| formula | symmetry | system | theory | remark | result |
|---|---|---|---|---|---|
| CuAu-type InGaAs₂ | - | complex of substitutional Sn on the In site and substitutional C on the As site, In and Ga in alternate (001) planes (the real alloy is mostly random), charge 0, atom: Sn with 1 C at 2.21 Å and 3 As at 2.65 to 2.67 Å, part of the defect | r2SCAN ΔSCF | such values missed their lab check, which had only other elements; one k-point can split like atoms by about 0.3 eV | Sn 3d BE shift referenced to the tin-on-indium defect with charge +1 -0.26 eV; Sn 3d initial-state CLS vs. Sn_In (q = +1) -0.32 eV; core-hole screening contribution to the Sn 3d binding-energy shift with respect to substitutional Sn_In with charge +1 0.06 eV |
| InP | - | complex of substitutional Sn on the In site and substitutional Cd on the In site, charge 0, atom: Sn with 4 P at 2.50 to 2.53 Å, part of the defect | r2SCAN ΔSCF | such values missed their lab check, which had only other elements; one k-point can split like atoms by about 0.3 eV | Sn 3d BE shift referenced to the tin-on-indium defect with charge +1 -0.29 eV; Sn 3d initial-state CLS vs. Sn_In (q = +1) -0.29 eV; core-hole screening contribution to the Sn 3d binding-energy shift with respect to substitutional Sn_In with charge +1 0.00 eV |
| Ge | - | complex of substitutional Sn and substitutional Sb, at the measured lattice, charge +1, atom: Sn with 3 Ge at 2.58 Å and 1 Sb at 2.76 Å, part of the defect | r2SCAN ΔSCF | such values missed their lab check, which had only other elements; one k-point can split like atoms by about 0.3 eV | Sn 3d BE shift referenced to the tin-on-germanium defect with charge 0 0.42 eV; Sn 3d initial-state CLS vs. Sn_Ge (q = 0) 0.43 eV; core-hole screening contribution to the Sn 3d binding-energy shift with respect to substitutional Sn_Ge with charge 0 -0.01 eV |
| C | Fd3̄m, #227 | complex of the C self-interstitial and substitutional Sn, charge -2, atom: Sn with 6 C at 1.91 to 2.46 Å, part of the defect | PBEsol ΔSCF on r2SCAN geometries | such values missed their lab check, which had only other elements; one k-point can split like atoms by about 0.3 eV | Sn 3d BE shift referenced to the tin-on-carbon defect with charge 0 -2.45 eV |
| monoclinic HfO₂ | - | complex of substitutional Sn on the Hf site and substitutional N on the O site, charge +1, on the O site with 3 Hf at 2.04 to 2.14 Å, atom: Sn with 6 O at 2.05 to 2.53 Å and 1 N at 2.11 Å, part of the defect | HSE06 ΔSCF on r2SCAN geometries | such values missed their lab check, which had only other elements | Sn 3d BE shift referenced to the tin-on-hafnium defect with charge 0 -0.11 eV |